Simulation summary

BeSnP2 (space group I-42d), neutral Be vacancy, Be-rich by r²SCAN → unrelaxed formation energy E_f 3.71 eV, total moment difference (final − initial) 0.0 μ_B
Ge(Se0.375S0.625)2 (space group No. 43), randomly substituted solid solution by r²SCAN+rVV10 → average volume per atom 26.8 A^3/atom
rubidium uranyl nitrate (space group No. 167), neutral Rb monovacancy, Rb-rich by r²SCAN → ΔE_f 6.94 eV
magnesium pyrosulfate (space group No. 2), Mg monovacancy, site 1a at 0 0 0 by r²SCAN with HSE06 band edges (remark: further charges may be stable) → double acceptor level (−1/−2) above E_v 3.15 eV, double acceptor level (−1/−2) below E_c 4.72 eV